DFT results

According to r2SCAN meta-GGA, Ba8ZnGa2 [C2/m, no. 12] has a size of the Ga NMR quadrupolar coupling CQ of 17.1 MHz and a highest-frequency Ga NQR line of 9.05 MHz.
At the r2SCAN meta-GGA level, La3MgIr2 [Ibam, no. 72] shows a size of the Ir NMR quadrupolar coupling CQ of 430 MHz and a highest-frequency Ir NQR line of 237 MHz.